Simulation summary

gaseous HO2 (name: hydroperoxyl radical) was studied in binary-encounter-Bethe (BEB) theory on G0W0 levels//ωB97X-D3(BJ) (remark: not checked against measurements), where its electron energy at the peak of the ionisation cross section equals 100 eV.

gaseous SiClBrI (name: bromochloroiodosilyl radical) was studied in binary-encounter-Bethe (BEB) theory on G0W0 levels//ωB97X-D3(BJ) (remark: not checked against measurements), where its electron energy at the peak of the ionisation cross section equals 58 eV.

Within binary-encounter-Bethe (BEB) theory on G0W0 levels//ωB97X-D3(BJ), gaseous InH2(hmds) (name: (bis(trimethylsilyl)amido)dihydridoindium) (remark: not checked against measurements) is found to have an electron energy at the peak of the ionisation cross section of 70 eV.

gaseous TeH(OtBu) (name: (tert-butoxo)hydridotellurium) was studied in binary-encounter-Bethe (BEB) theory on G0W0 levels//ωB97X-D3(BJ) (remark: not checked against measurements), where its electron energy at the peak of the ionisation cross section equals 70 eV.

Within binary-encounter-Bethe (BEB) theory on G0W0 levels//ωB97X-D3(BJ), gaseous Al(NMe2)2 (name: bis(dimethylamido)aluminium) (remark: not checked against measurements) is found to have an electron energy at the peak of the ionisation cross section of 70 eV.

gaseous SiF3(OEt) (name: ethoxytrifluorosilane) was studied in binary-encounter-Bethe (BEB) theory on G0W0 levels//ωB97X-D3(BJ) (remark: not checked against measurements), where its electron energy at the peak of the ionisation cross section equals 97 eV.

Within binary-encounter-Bethe (BEB) theory on G0W0 levels//ωB97X-D3(BJ), gaseous CHCl3 (name: trichloromethane) (remark: not checked against measurements) is found to have an electron energy at the peak of the ionisation cross section of 70 eV.

Within binary-encounter-Bethe (BEB) theory on G0W0 levels//ωB97X-D3(BJ), gaseous BHMe2 (name: dimethylborane) (remark: not checked against measurements) is found to have an electron energy at the peak of the ionisation cross section of 71 eV.

Within binary-encounter-Bethe (BEB) theory on G0W0 levels//ωB97X-D3(BJ), gaseous Te(NEtMe)2 (name: bis(ethylmethylamido)tellurium) (remark: not checked against measurements) is found to have an electron energy at the peak of the ionisation cross section of 68 eV.

Within binary-encounter-Bethe (BEB) theory on Hartree-Fock orbitals with an ωB97M-V threshold, gaseous SeH(hmds) (name: (bis(trimethylsilyl)amido)hydridoselenium) (remark: not checked against measurements) is found to have an electron energy at the peak of the ionisation cross section of 70 eV.

Within binary-encounter-Bethe (BEB) theory on G0W0 levels//ωB97X-D3(BJ), gaseous BH2F (name: fluoroborane) (remark: not checked against measurements) is found to have an electron energy at the peak of the ionisation cross section of 93 eV.

gaseous Sn(allyl)Cl3 (name: (allyl)trichlorotin) was studied in binary-encounter-Bethe (BEB) theory on G0W0 levels//ωB97X-D3(BJ) (remark: not checked against measurements), where its electron energy at the peak of the ionisation cross section equals 68 eV.

gaseous AsH2(NHMe) (name: (methylamino)arsine) was studied in binary-encounter-Bethe (BEB) theory on G0W0 levels//ωB97X-D3(BJ) (remark: not checked against measurements), where its electron energy at the peak of the ionisation cross section equals 67 eV.

gaseous P(vinyl) (name: vinylphosphorus) was studied in binary-encounter-Bethe (BEB) theory on G0W0 levels//ωB97X-D3(BJ) (remark: not checked against measurements), where its electron energy at the peak of the ionisation cross section equals 64 eV.

gaseous SeO (name: selenium monoxide) was studied in binary-encounter-Bethe (BEB) theory on G0W0 levels//ωB97X-D3(BJ) (remark: not checked against measurements), where its electron energy at the peak of the ionisation cross section equals 76 eV.

gaseous InCl(OH2) (name: aquachloroindium) was studied in binary-encounter-Bethe (BEB) theory on G0W0 levels//ωB97X-D3(BJ) (remark: not checked against measurements), where its electron energy at the peak of the ionisation cross section equals 72 eV.